First-principles data

r2SCANh predicts that KBiHf2O6 (space group I-42m) has a theoretical band-gap energy of 3.53 eV. HSE06@PBE gives alpha-lithium aluminate (space group R$\bar{3}$m) (+2% equibiaxial strain in (0001), other strain components zero) a theoretical band-gap energy of 7.40 eV. LDA (VWN) gives Ti3C2Si (space group P63/mmc) a theoretical band-gap energy of 0.00 eV. Experiment gives it a band gap of 0 eV (a metal, no gap). PBE gives Ge4S2SeTe (space group Pm) (+2% biaxial strain in the (001) plane, other dimensions held) a theoretical band-gap energy of 0.80 eV. r2SCAN gives Ge$_2$Si (space group I$\bar{4}$m2) (biaxial ε$_∥$ = +1%, (001) plane) a theoretical band-gap energy of 0.56 eV. HSE06 gives BiTaC$_2$ (space group R3m) a theoretical band-gap energy of 1.27 eV. PBEsol predicts that moissanite-6H (silicon carbide) (initial space group P63mc) has a theoretical band-gap energy of 1.92 eV. As measured, it has a band gap of 3.0 eV (6H, 300 K). r2SCAN gives NbWCr$_2$N$_2$ (space group P4mm) a theoretical band-gap energy of 0.00 eV.